Simulation summary

Task: estimate the GGA-PBEsol result for Sc₄AsSe₃ (#65) (+2% (001) biaxial strain).
Answer: calculated band gap 0.00 eV